Calculated properties

With PBE0-D3(BJ)/SMD//B3LYP-D4, we obtain for the aqueous cleavage of the Si-N bond of Si(NH2)3-NHSiH3 (a cluster model of silicon nitride) by water (helped by NH3) (3 further explicit waters, etchant at 1 mol/L, associative path) (remark: this method missed its lab check; in ωB97M-V/SMD it lies below a neighboring minimum, so is no barrier from that side) a ΔG at 25 °C from the separated reactants to the first transition state (Si–O bond formation with hydrogen transfer) of 56.1 kJ mol⁻¹. With DFT (r2SCAN), we obtain for an O atom (bonded to 1 In and 3 Zn at 1.92 to 2.09 Å) in amorphous 5:1:6 indium-gallium-zinc oxide (defect-free, melt-quenched sample 3) (remark: such values missed their lab check; a learned potential made the glass) a C_Q(¹⁷O) of -2.23 MHz and an asymmetry ηQ of the quadrupole coupling tensor of 0.24. With optB88-vdW//rev-vdW-DF2, we obtain for O loss from adsorbed MoO(OH)Cl to give Mo(OH)Cl* and O* on β-Mo2N(001) with Mo/N termination (remark: this method puts whole depositions too far uphill) a reaction energy E_rxn, non-interacting separate adsorbates of 0.61 eV. With DFT (r2SCAN), we obtain for an O atom (bonded to 1 In, 2 Ga and 1 Zn at 1.90 to 2.11 Å) in amorphous 3:1:2 indium-gallium-zinc oxide (defect-free, melt-quenched sample 2) (remark: such values missed their lab check; a learned potential made the glass) a C_Q(¹⁷O) of 3.21 MHz and an asymmetry ηQ of the quadrupole coupling tensor of 0.57. Calculations on an N dangling bond (backed by three Al) with added H near the interface of Al2O3 on Al0.25Ga0.75N(0001) (in the Al0.25Ga0.75N, 1.3 Å away from interface 2 with Al2O3, nitrogen face (000-1)) with HISS (remark: one site in one model; a lower structure may be missing; not checked against measurements) yield a hydrogen binding energy (positive when bound, relative to the free atom) for a charge-conserving reaction at q = 0 of 4.84 eV, an energy gain upon attaching an isolated hydrogen atom with the electron chemical potential at the VBM of Al0.25Ga0.75N of 3.65 eV, a H binding energy relative to the gas-phase atom (positive when bound, EF midway between the VBM and CBM of Al0.25Ga0.75N) of 4.51 eV and an energy gain on capture of a neutral H atom from vacuum (Fermi level at the Al0.25Ga0.75N conduction-band minimum, positive if exothermic) of 2.21 eV. With ωB97M-V//ωB97X-D3(BJ), we obtain for the reactant complex of the gas-phase abstraction Ru(PhEt)(chd) + H → Ru(cyclo[CH2CHCHCHCHCH])(PhEt) + H2 (doublet; PhEt: ethylbenzene, chd: 1,3-cyclohexadiene) (remark: not checked against measurements) an enthalpy minus the summed enthalpies of the isolated reactants, all at 298 K of -77.7 kJ mol⁻¹. With r2SCAN on r2SCAN+rVV10 geometries, we obtain for intact adsorbed HfI4 on Si(100)-2×1 surface saturated with H–Si–Si–OH dimers, all oriented the same way within a row (areal coverage of 0.85 per square nanometer) a vacuum-level shift upon adsorption (vs. the adsorbate-free surface) of 0.90 eV. Calculations on wurtzite GaN with La on 16.7% of the cation sites ((0001) film at -3% biaxial strain, one quasi-random Ga40La8N48 cell) with r2SCAN+rVV10 (remark: not checked against measurements) yield an ε11^S (static, ⊥ c) of 12.22 and a static relative permittivity εr along c at constant strain of 14.08. Calculations on a C atom (bonded to H and 2 C) of intact adsorbed hexafluoroacetylacetone (enol) on OH-terminated amorphous HfO2 (6.7 OH nm⁻²) (areal coverage of 0.84 per square nanometer) with PBEsol ΔSCF on r2SCAN+rVV10 geometries (remark: its lab check passed, but had no case like this; one small patch, and a learned potential made the glass; at best metastable, as a reacted form is lower; a bond of the surface opens) yield a binding energy Eb of the carbon 1s level with respect to the vacuum level of the surface without adsorbates (calibrated to one measured line) of 289.46 eV. With HSE06 on r2SCAN+rVV10 geometries, we obtain for Y-doped polar orthorhombic ZrO2 (Pca2₁) with Y on 6.25% of cation sites and charge-compensating vacancies on 1.56% of O sites (film orientation (111), biaxial strain -1%, one Zr30Y2O63 SQS, switching path: uniform, via tetragonal) (remark: not checked against measurements) an energy barrier to polarisation reversal, ΔEb of 31.0 meV per formula unit. With ωB97M-V//ωB97X-D3(BJ), we obtain for gaseous Pt(CO)(NH3) (name: ammine(carbonyl)platinum) (remark: not checked against measurements) an adiabatic electron affinity Eea of 0.26 eV. Calculations on PtSbSe (#198) (r2SCAN-relaxed structure) with r2SCAN with spin–orbit coupling + Boltzmann transport with a constant mean free path (remark: the same calculation in r2SCAN missed its lab check; the mean Hall coefficient's sign depends on the scattering that is assumed) yield an ordinary RH (295 K, B → 0) of 1.70 ×10⁻¹⁰ m³/C. With LAK on r2SCAN geometries, we obtain for an O atom (neighbours Ga at 1.84 Å (which has 4 O), Ga at 1.97 Å (4 O), In at 2.15 Å (5 O), Zn at 2.43 Å (4 O); 2.61 Å from the defect) at interstitial H (charge 0; as H on metal; nearest metals Zn at 1.8 Å, Zn at 2.3 Å, Zn at 2.3 Å, Ga at 2.3 Å and Ga at 2.5 Å) in amorphous 4:1:1 indium-gallium-zinc oxide (remark: a learned potential made the glass; the structure isn't a minimum in HSE06; this form is never the stable one in HSE06) a local s spin magnetization inside the PAW sphere of 0.003 electrons and a p-orbital spin population in the atom's PAW sphere of 0.050 electrons. With RPBE//rev-vdW-DF2, we obtain for the reaction Ir(CH2CHCH2)(CO)3(g) + 2 Al(CH3)2Cl(g) → IrAl(s) + Al(CH3)Cl2(g) + CH3CHCH2(g) + 3/2 C2H2(g) + 3 CO(g) + 5/2 H2(g) (remark: this method missed its lab check, putting depositions too far uphill) an E_elec(products) − E_elec(reactants) of 4.31 eV, a Gibbs free energy change at 200 °C for gaseous reactants and products each at 1 bar of 0.10 eV, a Gibbs free energy change at 300 °C for gaseous reactants and products each at 1 bar of -0.64 eV and a Gibbs free energy change at 400 °C for gaseous reactants and products each at 1 bar of -1.38 eV. Calculations on an H atom (of a hydroxyl; nearest O at 0.973 and 2.09 Å; its O has Zn at 2.03 Å (which has 4 O), In at 2.14 Å (6 O), In at 2.44 Å (6 O)) at interstitial H (charge +1; as a hydroxyl; nearest metals Zn at 2.4 Å, In at 2.6 Å, In at 2.6 Å, Ga at 2.9 Å and Ga at 3.0 Å) in amorphous In-Ga-Zn oxide (In:Ga:Zn = 1:2:1) with LAK on r2SCAN geometries (remark: such values missed their lab check, which had only other elements; a learned potential made the glass) yield a NQCC C_Q for ²H of 0.274 MHz and an asymmetry ηQ of the quadrupole coupling tensor of 0.07. Calculations on H atom loss from gaseous SnH2 to form SnH with B2GP-PLYP-D3(BJ)//ωB97X-D3(BJ) (remark: not checked against measurements) yield a bond dissociation energy at 0 K of 2.49 eV.